Simulation summary

Hf$_2$W$_3$Si$_4$ in P2$_1$/c by DFT (r2SCAN) -> Fermi-level density of states g(E$_F$) in the presence of SOC 0.51 per eV per atom, cohesion energy calculated with SO coupling 6.43 eV atom⁻¹
Ni$_2$VO$_3$(PO$_4$) in Cm by r2SCAN+U -> elastic tensor component C$_{44}$ 86.1 GPa, elastic tensor component C$_{55}$ 64.5 GPa, elastic tensor component C$_{66}$ 48.1 GPa, elastic tensor component C$_{15}$ 7.1 GPa, elastic tensor component C$_{25}$ 18.1 GPa, elastic tensor component C$_{35}$ 5.3 GPa